Simulation summary

Cu3Au-type ScPt3; GGA-PBEsol; density of states within about 0.2 eV of the Fermi energy 0.660 states/eV per atom; ⟨vF⟩ 3.980 10⁵ m/s; Drude plasma energy ħω_p averaged over directions 4.874 eV; bulk resistivity × MFP, directional mean 10.28 10⁻¹⁶ Ω m²
CsCl-type LiAu (Pm-3m), +1% biaxial strain in the (111) plane; AM05; density of states within about 0.2 eV of the Fermi energy 0.241 states/eV per atom; ⟨vF⟩ 11.31 10⁵ m/s; strain energy Es 1.677 meV atom⁻¹; average in-plane stress (σxx + σyy)/2 (tensile > 0) 1.629 GPa
TaNbC2 (P4/mmm); GGA-PBE; density of states within about 0.2 eV of the Fermi energy 0.331 states/eV per atom; ⟨vF⟩ 8.744 10⁵ m/s
tantalum carbide (P-6m2, hexagonal), on the lattice of TaN; GGA-PBE; density of states within about 0.2 eV of the Fermi energy 0.751 states/eV per atom; ⟨vF⟩ 4.020 10⁵ m/s
SrAg2Ga (R-3m, rhombohedral), on the lattice of SrCu2Ga; GGA-PBE; density of states within about 0.2 eV of the Fermi energy 0.470 states/eV per atom; ⟨vF⟩ 7.031 10⁵ m/s
SrGa2 (P6/mmm); optB88-vdW; density of states within about 0.2 eV of the Fermi energy 0.462 states/eV per atom; ⟨vF⟩ 5.406 10⁵ m/s
Co3Ge2 (P-6m2, hexagonal), +1.5% uniaxial strain along [0001]; SCAN; density of states within about 0.2 eV of the Fermi energy 0.903 states/eV per atom; degree of spin polarisation around EF -61.45 %; max. atomic spin moment ms 1.526 μB
PtPdSi2 (Pmn21, orthorhombic), -3% uniaxial strain along [100]; GGA-PBEsol; density of states within about 0.2 eV of the Fermi energy 0.238 states/eV per atom; strain energy Es 5.529 meV atom⁻¹; uniaxial stress σ (positive in tension) -3.780 GPa
Hf2Zr2NbN5 (I4/mmm, tetragonal), at 5 GPa; GGA-PBEsol; density of states within about 0.2 eV of the Fermi energy 0.300 states/eV per atom
GaVSe4 (Cmmm); PBE+U; density of states within about 0.2 eV of the Fermi energy 0.529 states/eV per atom; degree of spin polarisation around EF 13.74 %; max. atomic spin moment ms 1.686 μB
NiFe (R-3m, rhombohedral); r²SCAN; density of states within about 0.2 eV of the Fermi energy 0.884 states/eV per atom; degree of spin polarisation around EF -70.29 %; max. atomic spin moment ms 2.899 μB [lab value: Fe0.5Ni0.5 (alloy, Fm-3m): ordered moment = 2.54 μB (single crystal, for Fe, 300 K, disordered, neutron scattering)]
ordered TiSi0.5Ge0.5 (C2/m, monoclinic), +2% biaxial strain in the (001) plane; revPBE; density of states within about 0.2 eV of the Fermi energy 0.604 states/eV per atom
potassium tetrafluoropalladate(II) (I4/mmm, tetragonal); GGA-PBE; density of states within about 0.2 eV of the Fermi energy 0.245 states/eV per atom
HfSeTe (P-6m2, hexagonal), -1.5% biaxial strain in the (0001) plane; rev-vdW-DF2; density of states within about 0.2 eV of the Fermi energy 0.375 states/eV per atom
dimanganese arsenide (P4/nmm, tetragonal), spins ferromagnetic; r²SCAN; density of states within about 0.2 eV of the Fermi energy 0.646 states/eV per atom; degree of spin polarisation around EF -14.99 %; max. atomic spin moment ms 3.382 μB [lab value: Mn2As (Cu2Sb (C38) type, P4/nmm): ordered moment = 3.5 μB (for Mn, 298 K, B site, neutron diffraction)]
Bi3Se4, 2D sheet; GGA-PBE; density of states within about 0.2 eV of the Fermi energy 0.322 states/eV per atom
Pt3PdSi4 (Pm); WC; density of states within about 0.2 eV of the Fermi energy 0.232 states/eV per atom
HfTiVTe6 (P3m1, trigonal), on the lattice of HfZrVTe6; PBE+D3(BJ); density of states within about 0.2 eV of the Fermi energy 0.535 states/eV per atom; degree of spin polarisation around EF 39.70 %; max. atomic spin moment ms 1.348 μB
TaRuIrCo (Pmmm, orthorhombic), +3.6% uniaxial strain along [010]; GGA-PBE; density of states within about 0.2 eV of the Fermi energy 0.897 states/eV per atom; ⟨vF⟩ 3.712 10⁵ m/s; strain energy Es 15.52 meV atom⁻¹; uniaxial stress σ (positive in tension) 9.706 GPa
WNbS2Te2, 2D sheet; GGA-PBEsol; density of states within about 0.2 eV of the Fermi energy 0.641 states/eV per atom
GaB3As2Sb2 (P3m1, trigonal), -0.8% uniaxial strain along [0001]; GGA-PBE; density of states within about 0.2 eV of the Fermi energy 0.046 states/eV per atom
A15 Nb3Pt (Pm-3n, cubic), +1% uniaxial strain along [110]; GGA-PBE; density of states within about 0.2 eV of the Fermi energy 1.219 states/eV per atom
distrontium iridium tetroxide (I4/mmm, tetragonal); LDA; density of states within about 0.2 eV of the Fermi energy 0.552 states/eV per atom
TaWSe2Te2 (P3m1, trigonal); LDA; density of states within about 0.2 eV of the Fermi energy 0.515 states/eV per atom